1. adsorbate-free Ge(001)-(2×1), reaction Si3H8(g) → Si3H7* + H* (dissociative adsorption) at neighbouring atoms of two dimers in one row (bare Ge and bare Ge), surface cell area 2.56 nm²: HSE06-D3(BJ)//r²SCAN+rVV10 (remark: r2SCAN+rVV10 missed its lab check on barriers) Ea from the adsorbed state 0.70 eV, ETS − E(separated reactants) -0.40 eV, energy barrier of the reverse step 1.61 eV, overall reaction barrier, maximum energy rise from any state to a subsequent state 0.70 eV
2. amorphous SiO₂ with a surface concentration of 1.4 free –OH sites/nm², etch step (*O)2SiF2 + HF(g) → (*O)SiF3 + *OH (HF breaking the Si-O back bond, with a neighbouring group of the surface as the proton's relay; once the site has reacted with 1 HF), site: Si, initial bonds: F 1.58 Å, F 1.58 Å, O 1.59 Å, O 1.61 Å, bond broken: 1.61 Å, cell area: 1.45 nm²: rev-vdW-DF2//r²SCAN+rVV10 (remark: r2SCAN+rVV10 missed its lab check on barriers; a higher saddle may lie on the way; one patch of a glass that a learned potential made; one site of one small amorphous model; other bonds change too; the surface is metastable, as it has a lower form) Ea (from the adsorbed state) 1.13 eV, energy of the transition state with respect to the infinitely separated reactants 0.65 eV, Ea (reverse) 1.50 eV, effective barrier (largest energy rise from an earlier to a later state along the pathway) 1.13 eV
3. LiF surface with (100) orientation, ligand transfer F* + AlCl3 → Cl* + AlFCl2, which hands Cl to a top Li atom (originally bonded to 5 F), surface unit cell of 1.18 nm²: ωB97M-V//r²SCAN+rVV10 (remark: r2SCAN+rVV10 missed its lab check on barriers; a higher saddle may lie on the way; a lower path may exist) Ea from the adsorbed state 0.91 eV, ETS − E_separated reactants -0.91 eV, reverse barrier from the adsorbed products 0.81 eV, overall activation energy with desorption included, taken as the largest climb from any state to a later one 1.85 eV
4. hydroxylated bixbyite In2O3(111), with 3.4 bridging OH per nm², reaction O-InMe2* + N2O → O-InMe(OMe)* + N2 (oxidant's insertion; following O-H* + InMe3 → O-InMe2* + CH4; the grafted In is bonded to one O and one OH of the surface), 1.78 nm² cell: HSE06-D3(BJ)//r²SCAN+rVV10 (remark: not checked against measurements) activation energy Ea measured from the adsorbed state 2.43 eV, barrier height measured from the separated reactants 2.07 eV, reverse barrier from the adsorbed products 4.88 eV, effective barrier with desorption included (largest climb from any state to a later one along the reaction path) 2.43 eV
5. β-Si3N4(0001) with 6.0 NH2 and 6.0 NH per nm², etch step (*N)2(*NH)SiH + HCl(g) → (*N)2(*NH)SiCl + H2(g) (HCl replacing H), 1.50 nm² cell: HSE06-D3(BJ)//r²SCAN+rVV10 (remark: r2SCAN+rVV10 missed its lab check on barriers; a higher saddle may lie on the way; a proton is already shared or passed in the adsorbed state) Ea (from the adsorbed state) 2.01 eV
6. Si(100)-(2×1), with one Cl on each dimer atom, etch step (*Si)SiCl3 + H2O(g) → *SiH + SiCl3(OH)(g) (H2O breaking the last Si-Si back bond; once the site has reacted with 2 Cl2), 1.18 nm² cell: r²SCAN+rVV10 (remark: this method missed its lab check on barriers; includes the strain of a crowded layer; the saddle covers only part of the step; the saddle may be that of another motion) Ea (from the adsorbed state) 0.60 eV, energy of the transition state with respect to the infinitely separated reactants 0.40 eV, effective barrier (largest energy rise from an earlier to a later state along the pathway, including desorption) 0.60 eV
7. SiOCN glass (H atomic fraction 11%, model stoichiometry Si₄₀O₄₀N₁₈C₁₀H₁₄), reaction Si-N + CH3OH → Si-OCH3 + H-N of one molecule with one Si-N bond, via the lowest-energy TS located among the bonds studied: rev-vdW-DF2 on r²SCAN+rVV10 geometries (remark: barely checked against measurements; the glass is a bond-switching model; probably about 0.2 eV too low, to judge by coupled cluster on molecules; the attacked bond doesn't fully break) E_act with respect to the molecule's most favorable state next to the bond 0.80 eV
8. uncovered InP (110) crystal face, etch step *PH + HCl(g) → Cl (on 1 In) + *PH-H (HCl splitting its H-Cl bond; once the site has reacted with 1 HCl), 1.47 nm² supercell: RPBE//r²SCAN+rVV10 (remark: not checked against measurements; a barrierless path may exist) Ea (from the adsorbed state) 0.77 eV, energy of the transition state with respect to the infinitely separated reactants 0.45 eV, Ea (reverse) 0.56 eV
9. uncovered In₀.₅Ga₀.₅As (110) crystal face, etch step *AsH2 + *AsH → *As + AsH3(g) (AsH3 forming from AsH2 and a neighbouring AsH; once the site has reacted with 3 HCl), 1.46 nm² supercell: RPBE//r²SCAN+rVV10 (remark: not checked against measurements; a higher saddle may lie on the way; the alloy is an ordered stand-in; the initial surface may have a lower form; the saddle covers only a later part of the step) Ea 1.08 eV
10. H-terminated AlN(0001), reaction AlCH3(g) + H* → AlH(CH3)* (insertion in a surface bond) at a surface Al atom, H on 3 of every 4 surface atoms, 1.00 nm² slab cell: ωB97M-V//r²SCAN+rVV10 (remark: not checked against measurements) Ea from the adsorbed state 1.58 eV, ETS − E(separated reactants) -1.37 eV, energy barrier of the reverse step 1.31 eV
11. hydroxylated HfO₂ (monoclinic) (1̄11), 2.3 terminal + 2.3 bridging OH/nm^2, reaction O-H* + Mn(iPr-amd)2 → O-Mn(iPr-amd)* + HiPr-amd (first ligand exchange; iPr-amd = N,N'-diisopropylacetamidinato), surface cell area 1.31 nm²: ωB97M-V//r²SCAN+rVV10 (remark: r2SCAN+rVV10 missed its lab check on barriers; a barrierless path may exist; crowded by its periodic images) Ea from the adsorbed state 0.67 eV, ETS − E(separated reactants) -1.73 eV, reverse barrier from the adsorbed products 0.48 eV
12. (110)-oriented GaP surface, otherwise free of adsorbates, reaction H2(g) + CH3* → H* + CH4(g) (exchange with a surface group; the molecule's H atom bonds to the surface group's C atom, and the rest of the molecule stays on the surface) at a surface Ga atom, an adjacent phosphorus terminated by hydrogen, lateral cell area 1.25 nm²: HSE06-D3(BJ)//r²SCAN+rVV10 (remark: not checked against measurements; a state may be no true minimum) activation energy Ea measured from the adsorbed state 1.36 eV, effective barrier with desorption included (largest climb from any state to a later one along the reaction path) 1.36 eV